First-principles data

Task: estimate the DFT-HSE06 result for a regular O atom (as a self-trapping site) near the interface of amorphous Al2O3 on amorphous InGaZn4O7 (3.0 Å into the amorphous Al2O3 from interface 1, at a site bonded to 2 Al) (remark: one site in one model; this method missed its lab check).
Answer: isotropic hyperfine coupling constant A<sub>iso</sub> of the 17O nucleus with the most spin density, charge state +1 -81.4 MHz

Task: estimate the HISS result for a nearest-neighbor V<sub>O</sub>–Si<sub>Hf</sub> pair in monoclinic hafnium oxide [No. 14] (O site type: 3 × Hf at mean 2.08 Å, spin polarization 1 μB at q = +1 and 0 μB at q = 0, metastable minimum used for q = +1) (remark: one charge is never the lowest (negative U)).
Answer: mass-weighted atomic displacement between the relaxed +1 and 0 charge states 3.49 amu^½ Å and largest atomic displacement between the +1 and 0 charge states 0.36 angstrom

Task: estimate the ωB97M-V//r2SCAN+rVV10 result for the reaction Al* + N2H4(g) → Al(N2H4)* at a top Al atom (originally bonded to 6 F) on α-AlF<sub>3</sub>(01-12) at its sixfold-coordinated site (lateral cell area of 1.92 nm²) (remark: not checked against measurements; a state may be metastable).
Answer: reaction energy of the ligand's uptake -2.60 eV

Task: estimate the r2SCAN on rescaled PBEsol geometries result for a freestanding [100]-oriented nanowire, 1 nm in diameter, of cubic cobalt [No. 225] (26 atoms per unit cell) (remark: a lower magnetic state may have been missed).
Answer: density of states at the Fermi level 0.724 states/(eV atom)

Task: estimate the LDA on r2SCAN+rVV10 geometries result for a freestanding ZrO<sub>2</sub> membrane with (001) faces and 6 cation layers, derived from the polar oIII polymorph (Pca2_1) (bulk P ∥ c, 1×2 cell, 2 × [OH⁻(ads) on the +P face, H⁺(ads) on the −P face] + 2 Sm_Zr + 1 V_O per 53 Å² cell, central layers doped) (remark: not checked against measurements; the doped film is only metastable; includes a rearrangement of a face; sensitive to the arrangement of H; its sign can depend on which middle layer the dopants took).
Answer: change in vacuum-level offset upon doping (positive-polarization face minus negative-polarization face) -1.35 eV

Task: estimate the PBEsol on HSE06 geometries result for Y<sub>Ti</sub> in rutile titanium dioxide (charge 0, spin 1/2, about C1 symmetry, nucleus: O with 3 Ti at 2.11 to 2.17 Å, with the most spin).
Answer: ¹⁷O isotropic hyperfine coupling constant -20.8 MHz, anisotropic part b of the ¹⁷O hyperfine interaction (A∥ = a<sub>iso</sub> + 2b) -79.0 MHz, ¹⁷O C<sub>Q</sub> -6.96 MHz and net spin within the atom's Voronoi cell 0.549 electrons

Task: estimate the HSE06//r2SCAN+rVV10 result for the reaction HI(g) → I(surface) + 1/2 H2(g) on initially bare InP(110), after adsorbing 4.1 I per nm² (1.47 nm² cell) (remark: r2SCAN+rVV10 missed its lab check on metals; a rebuilt layer, which a real surface needn't reach).
Answer: mean energy of reaction for building up this coverage from zero -1.11 eV

Task: estimate the DFT (LDA) result for a SnSSe (Se-Sn-S from the bottom) on HfSe<sub>2</sub> bilayer in AbC BcA stacking (site letters run upward, cations lowercase and anions uppercase, layers constrained to equal in-plane lattice constants) (remark: not checked against measurements).
Answer: relative stacking energy (AbC AbC taken as zero) 23.61 meV per unit cell, interlayer distance between facing atomic planes 2.987 angstrom, potential step (top vacuum minus bottom vacuum) -416.3 mV, ω<sub>shear</sub> (rigid layers) 11.8 1/cm and interlayer breathing mode of rigid layers 30.0 1/cm

Q: What does rev-vdW-DF2 give for SiH<sub>3</sub>Cl(ads) → SiH<sub>3</sub>(ads) + Cl(ads) on Si-terminated IrSi(011), axes b < a < c, at an F precoverage of 5.1 nm⁻² (simulation cell of 1.57 nm² in the surface plane) (remark: not checked against measurements; it may split as it lands)?
A: The surface reaction energy ΔE, each adsorbate in its own cell is -0.81 eV.

Q: What does RPBE//rev-vdW-DF2 give for CH<sub>3</sub>CHI on CO-precovered Ir(111) (7.8 CO/nm²) (simulation cell of 1.03 nm² in the surface plane) (remark: the same calculation in rev-vdW-DF2 missed its lab check on clean surfaces; the layer rearranges into a higher form than its reference, and a lower one may exist; an adsorbed state may be short-lived)?
A: The energy of formation from CH<sub>4</sub>(g), HI(g) and H<sub>2</sub>(g) is 3.54 eV.

Task: estimate the LAK with a full core hole on r2SCAN geometries result for the O atom (of those within 4 Å) whose 1s level changes most at an O vacancy (charge +2) in amorphous indium-zinc oxide (2:1 In:Zn) (remark: such values missed their lab check; a learned potential made the glass; some sites aren't minima in HSE06; some sites include a lasting rearrangement of the glass).
Answer: 1σ width of the distribution of O K-edge spectral centroids over 35 absorbing sites 0.18 eV, center of gravity of the O K-edge absorption between 528 and 548 eV, averaged over the 4 sites with 2 In and 1 Zn nearest neighbors (1 eV broadening, calibrated against the experimental ZnO peak) 538.18 eV, center of gravity of the O K-edge absorption between 528 and 548 eV, averaged over the 3 sites with 2 In and 2 Zn nearest neighbors (1 eV broadening, calibrated against the experimental ZnO peak) 538.30 eV, center of gravity of the O K-edge absorption from 528 to 548 eV (mean of the 4 sites coordinated to 3 In, 1 eV broadening, energy scale calibrated to the measured ZnO peak) 538.29 eV, center of gravity of the O K-edge absorption between 528 and 548 eV, averaged over the 9 sites with 3 In and 1 Zn nearest neighbors (1 eV broadening, calibrated against the experimental ZnO peak) 538.14 eV and center of gravity of the O K-edge absorption from 528 to 548 eV (mean of the 12 sites coordinated to 4 In, 1 eV broadening, energy scale calibrated to the measured ZnO peak) 538.09 eV

Task: estimate the LAK with a full core hole on r2SCAN geometries result for an O atom (neighbours In at 2.06 Å (which has 6 O), In at 2.08 Å (4 O), In at 2.16 Å (5 O)) in a-In–Ga–Zn–O with cation ratio In:Ga:Zn = 2:1:2 (defect-free, melt-quenched sample 7, broadened by 1 eV, energy scale aligned to the experimental peak of ZnO) (remark: such values missed their lab check; a learned potential made the glass).
Answer: E<sub>onset</sub> (O K-edge, σ = 0.25 Mb) 531.26 eV, centroid energy of the O K-edge absorption spectrum between 528 and 548 eV 538.19 eV, energy position of peak 1 of 3 in the O K-edge X-ray absorption near-edge structure 532.7 eV, energy of the 2nd of 3 peaks in the O K-edge XANES 535.8 eV and position of the 3rd of 3 oxygen K-edge X-ray absorption peaks 539.7 eV